Computed values

When VNbMo2O10 [P4mm] is calculated with r²SCAN, the a is 6.860 angstrom and the c lattice constant is 4.064 angstrom.

When Sb substituting for Te (site 2 of 4) in Hf4ZrSe6Te4 [P3m1] (1 in 12) is calculated with r²SCAN+D3(BJ), the a is 3.827 angstrom, the c lattice constant is 32.38 angstrom, the ⟨d⟩ from the doped site to its 3 NNs is 2.904 angstrom and the relative change in volume per atom is -0.431 %.